crystal	space group	system	functional	remark	result
trigonal ordered Hf0.5Zr0.5TiNbN3	No. 156	1/1 SL	GGA-PBE	doubtful: it includes the strain energy of another functional's geometry	ΔEf -1.4 eV/atom
K2Cu2MnCdS4	P-4m2	1 + 1 superlattice	GGA-PBEsol	-	crystal density 4.037 g/cm3; average nearest-neighbor distance 2.629 angstrom; a-axis length 3.943 angstrom; length of lattice vector c 13.25 angstrom; average distance between Mn and its 4 nearest neighbours 2.396 angstrom; average distance between Cd and its 4 nearest neighbours 2.509 angstrom
tetragonal TiWAl2Co2	No. 115	2/2 SL	MACE-MPA-0 (machine-learned potential)	-	volume per atom 13 Å3/atom
GaSe (gallium(II) selenide)	-	2D sheet	HSE	-	calculated energy band gap 3.0 eV
PbI2	-	sheet, two layers, turned 180°, I over a deeper I	HSEsol	-	calculated energy band gap 3.1 eV
ZrSnSSe3	P3m1	1 + 1 superlattice	HSE06@PBE	-	calculated energy band gap 1.2 eV
trigonal Co2PdPtNi2	No. 156	1/1 SL	PET-OMat-S (machine-learned potential)	-	ΔEf 0.0 eV/atom
trigonal NaCuIn2I8	No. 156	1/1 SL	PBE+D3(BJ)	-	crystal density 5.582 g/cm3; average nearest-neighbor distance 3.012 angstrom; a-axis length 4.168 angstrom; length of lattice vector c 26.33 angstrom; average distance between Na and its 6 nearest neighbours 3.118 angstrom; average distance between Cu and its 6 nearest neighbours 2.829 angstrom